Calculated properties

Au5Cu4Al (P4/mmm), neutral Au-on-Cu antisite (next to 1 Al, 8 Au and 5 Cu), 40-atom cell / PBEsol / density of states within about 0.4 eV of the Fermi level 0.291 states/eV per atom
Zr3Co2PdAl3 (P31m), neutral Pd on the Al site (Pd_Al), 27-atom simulation cell / r2SCAN / density of states within about 0.4 eV of the Fermi level 0.631 states/eV per atom
Ba2Au4ZnGa3 (C222), Pb substitutional on Ga (Pb_Ga) (4-fold site), 1/9 substitution / vdW-DF-cx / density of states within about 0.4 eV of the Fermi level 0.496 states/eV per atom
HfPd9Zn2 (P4/mmm), Ga substitutional on Zn (Ga_Zn), 1/4 substitution / PBEsol / density of states within about 0.4 eV of the Fermi level 0.747 states/eV per atom